Within RPBE, substitutional Mo on the Si site at the Si-terminated CoSi2(111)/Ta-terminated WC-type TaN(0001) coincidence interface (areal solute density 1/0.86 nm⁻², commensurate 7:12 surface cells, θ = 10.9°, ε(TaN) = -2.2%, -2.2%) (remark: not checked against measurements; an idealized interface, with no sites tried inside the TaN; may depend strongly on the coverage; the solute relaxes over 1 Å off that site) is found to have an energy change on moving the solute from a substitutional site in bulk CoSi2 to the most stable segregation site of -0.58 eV. Within r2SCAN, Mn substituting for Co at the Σ5 (310)[001] symmetric tilt grain boundary in fluorite CoSi2 (one solute atom per 0.89 nm²) (remark: not checked against measurements) is found to have an energy change on moving the solute from a substitutional site in bulk CoSi2 to the most stable segregation site of -1.51 eV. P substituting for Si at the coincidence CoSi2–w-AlN interface (Si-terminated CoSi2(111), N-terminated AlN(000-1)) (areal solute density 1/1.10 nm⁻², commensurate 9:13 surface cells, θ = 13.9°, ε(AlN) = 0.7%, 0.7%) was studied in RPBE (remark: not checked against measurements; an idealized interface, with no sites tried inside the AlN), where its energy change on moving the solute from a substitutional site in bulk CoSi2 to the most stable segregation site equals -0.15 eV. Within r2SCAN, Cl on a Si site at the Si-terminated CoSi2(111)/bcc Ta(110) coincidence interface (interface of 5:8 surface cells, lattices rotated 24.7° relative to each other, Ta strain components 0.5% and -1.5%, one Si atom per 1.22 nm² replaced by the solute at 1.0 Å from the interface) (remark: not checked against measurements; an idealized interface, with no sites tried inside the Ta) is found to have a solute segregation energy, referenced to a substitutional site in bulk CoSi2 (negative values favour segregation) of -0.55 eV.